First-principles data

a free-standing (001) film of 6 cation layers cut from tetragonal (P42/nmc) ZrO2, indexed on a 3.6 × 3.6 × 5.2 Å cell, with 2 H2O taken up on each face per 26 Å² cell; r²SCAN+rVV10 (remark: not checked against measurements; the film left that phase as it relaxed, and what it became depends on the search; sensitive to the arrangement of H; the k-mesh can miss a band edge); ionisation energy (mean of both faces): 6.64 eV; electron affinity (mean of both faces): 2.21 eV; calculated band gap (counting any surface states): 4.4 eV
m-HfO$_2$ (-111) slab in vacuum (P21/c, 2 cation layers), zero adsorbate coverage; r²SCAN+rVV10 (remark: not checked against measurements; the k-mesh can miss a band edge); ionisation energy (mean of both faces): 6.78 eV; electron affinity (mean of both faces): 2.37 eV; calculated band gap (counting any surface states): 4.4 eV